First-principles data

Task: estimate the DFT (r2SCAN) result for PtRuO4 [Cmmm].
Answer: bulk elastic modulus 261 GPa

Task: estimate the DFT (r2SCAN) result for Ga2 Zn1 Zr1 [P4₂/mmc, #131].
Answer: bulk elastic modulus 112 GPa